## (101) surface of α-cristobalite SiO2 with 4.9 Q³ silanols/nm², band of the rock of CH3 bonded to Si (mixed with the antisymmetric Si-C stretch of CH3 bonded to Si; the 3rd highest in wavenumber of 3 such; 2 modes per cell) at the reacting site before the step O-SiMe3* + SiCl4 → O-SiCl3* + SiMe3Cl (earlier: SiMe3(NMe2) binds at O-H and loses NMe2 as HNMe2), 1.6 nm² cell
r2SCAN+rVV10 results
remark: less sure, as it couples to atoms that were held
weight of the assigned motion in the band: 64 %